Calculated properties

tetragonal MgCo2Ga2 [P4/mbm, tetragonal] was studied in DFT-r2SCAN, where its ratio of absorption cross-section to particle volume for a small sphere suspended in water at wavelengths of 400 to 700 nm equals 13 μm²/μm³ and its ratio of absorption cross-section to particle volume for a small sphere suspended in water at wavelengths of 700 to 1350 nm equals 3.5 μm²/μm³.
Ti2NbAu [P4/mmm] was studied in DFT-r2SCAN, where its ratio of absorption cross-section to particle volume for a small sphere suspended in water at wavelengths of 400 to 700 nm equals 14 μm²/μm³ and its ratio of absorption cross-section to particle volume for a small sphere suspended in water at wavelengths of 700 to 1350 nm equals 4.6 μm²/μm³.
orthorhombic Sc2SbS [Pnma, orthorhombic] was studied in DFT-r2SCAN, where its ratio of absorption cross-section to particle volume for a small sphere suspended in water at wavelengths of 400 to 700 nm equals 14 μm²/μm³ and its ratio of absorption cross-section to particle volume for a small sphere suspended in water at wavelengths of 700 to 1350 nm equals 9.0 μm²/μm³.
hexagonal Ti3Rh2Zn3 [P-62m, hexagonal] was studied in DFT-r2SCAN, where its ratio of absorption cross-section to particle volume for a small sphere suspended in water at wavelengths of 400 to 700 nm equals 14 μm²/μm³ and its ratio of absorption cross-section to particle volume for a small sphere suspended in water at wavelengths of 700 to 1350 nm equals 4.6 μm²/μm³.
tetragonal La4ZnAl3 [P4/mmm, tetragonal] was studied in DFT-r2SCAN, where its ratio of absorption cross-section to particle volume for a small sphere suspended in water at wavelengths of 400 to 700 nm equals 13 μm²/μm³ and its ratio of absorption cross-section to particle volume for a small sphere suspended in water at wavelengths of 700 to 1350 nm equals 3.5 μm²/μm³.
Within DFT-r2SCAN, hexagonal Sc2AlN [P63/mmc, hexagonal] is found to have a ratio of absorption cross-section to particle volume for a small sphere suspended in water at wavelengths of 400 to 700 nm of 22 μm²/μm³ and a ratio of absorption cross-section to particle volume for a small sphere suspended in water at wavelengths of 700 to 1350 nm of 7.5 μm²/μm³.
Within DFT-r2SCAN, tetragonal Ni2IrPd [P4/mmm, tetragonal] is found to have a ratio of absorption cross-section to particle volume for a small sphere suspended in water at wavelengths of 400 to 700 nm of 10 μm²/μm³ and a ratio of absorption cross-section to particle volume for a small sphere suspended in water at wavelengths of 700 to 1350 nm of 1.9 μm²/μm³.
Within DFT-r2SCAN, orthorhombic Li4La3Ge4 [Immm, orthorhombic] is found to have a ratio of absorption cross-section to particle volume for a small sphere suspended in water at wavelengths of 400 to 700 nm of 12 μm²/μm³ and a ratio of absorption cross-section to particle volume for a small sphere suspended in water at wavelengths of 700 to 1350 nm of 5.6 μm²/μm³.
Within DFT-r2SCAN, tetragonal Y5Zn4Al [P4/mmm, tetragonal] is found to have a ratio of absorption cross-section to particle volume for a small sphere suspended in water at wavelengths of 400 to 700 nm of 15 μm²/μm³ and a ratio of absorption cross-section to particle volume for a small sphere suspended in water at wavelengths of 700 to 1350 nm of 5.1 μm²/μm³.
Within DFT-r2SCAN, orthorhombic Ti3TaRh4 [Pmma, orthorhombic] is found to have a ratio of absorption cross-section to particle volume for a small sphere suspended in water at wavelengths of 400 to 700 nm of 12 μm²/μm³ and a ratio of absorption cross-section to particle volume for a small sphere suspended in water at wavelengths of 700 to 1350 nm of 4.9 μm²/μm³.
Within DFT-r2SCAN, tetragonal Zr3AuIn2 [P4/mmm, tetragonal] is found to have a ratio of absorption cross-section to particle volume for a small sphere suspended in water at wavelengths of 400 to 700 nm of 16 μm²/μm³ and a ratio of absorption cross-section to particle volume for a small sphere suspended in water at wavelengths of 700 to 1350 nm of 6.3 μm²/μm³.
monoclinic Ca3Ag2Zn4 [C2/m, monoclinic] was studied in DFT-r2SCAN, where its ratio of absorption cross-section to particle volume for a small sphere suspended in water at wavelengths of 400 to 700 nm equals 25 μm²/μm³ and its ratio of absorption cross-section to particle volume for a small sphere suspended in water at wavelengths of 700 to 1350 nm equals 5.0 μm²/μm³.
hexagonal Zr7Co3 [P63mc, hexagonal] was studied in DFT-r2SCAN, where its ratio of absorption cross-section to particle volume for a small sphere suspended in water at wavelengths of 400 to 700 nm equals 13 μm²/μm³ and its ratio of absorption cross-section to particle volume for a small sphere suspended in water at wavelengths of 700 to 1350 nm equals 4.3 μm²/μm³.
cubic Ti7GaN2 [Fm-3m, cubic] was studied in DFT-r2SCAN, where its ratio of absorption cross-section to particle volume for a small sphere suspended in water at wavelengths of 400 to 700 nm equals 13 μm²/μm³ and its ratio of absorption cross-section to particle volume for a small sphere suspended in water at wavelengths of 700 to 1350 nm equals 5.2 μm²/μm³.
Within DFT-r2SCAN, monoclinic Zr3NbSb [C2/m, monoclinic] is found to have a ratio of absorption cross-section to particle volume for a small sphere suspended in water at wavelengths of 400 to 700 nm of 13 μm²/μm³ and a ratio of absorption cross-section to particle volume for a small sphere suspended in water at wavelengths of 700 to 1350 nm of 3.4 μm²/μm³.
Within r2SCAN+U, NaMn3V4O12 [C2/m] is found to have a ratio of absorption cross-section to particle volume for a small sphere suspended in water at wavelengths of 400 to 700 nm of 10 μm²/μm³ and a ratio of absorption cross-section to particle volume for a small sphere suspended in water at wavelengths of 700 to 1350 nm of 11 μm²/μm³.